compound, system, theory, remark, net s spin on the atom (in its PAW sphere) [electrons], net p spin on the atom (in its PAW sphere) [electrons]
low-density non-crystalline InGaZnO4 (mass density 4.75 g/cm³), "O atom (neighbours Ga at 1.84 Å (which has 4 O), In at 2.17 Å (5 O), In at 2.27 Å (4 O); 3.09 Å from the defect) at an O vacancy (charge +1; the missing O was bonded to 3 In and 1 Ga; nearest metals In at 2.0 Å, In at 2.3 Å, In at 2.5 Å, Ga at 2.7 Å and Zn at 3.5 Å)", HSE06 on r2SCAN geometries, a learned potential made the glass; this form is never the stable one in HSE06, 0.010, 0.054